Simulation summary

[r2SCAN+rVV10] antipolar o-ZrO₂ (001) film (Pbca, freestanding, 6 cation layers thick), Miller indices referred to a 10.1 × 5.3 × 5.1 Å cell, under -1.5% biaxial strain, clean surfaces (remark: not checked against measurements; the k-mesh can miss a band edge): ionisation energy (mean of both faces) = 6.90 eV, EA (average of both surfaces) = 3.09 eV, theoretical band-gap energy (counting any surface states) = 3.81 eV
[r2SCAN+rVV10] substrate-free Hf₀.₅Zr₀.₅O₂ film with a thickness of 6 cation layers, cut parallel to the (010) plane of the polar Pca21 crystal, polarization along the c axis, alternating Hf/Zr layers, coverage of 2 HF per 27 Å² on each surface (remark: the same calculation in HSE06 missed its lab check; sensitive to the arrangement of H; the k-mesh can miss a band edge): E_vac − E_VBM(bulk) averaged over both surfaces = 7.93 eV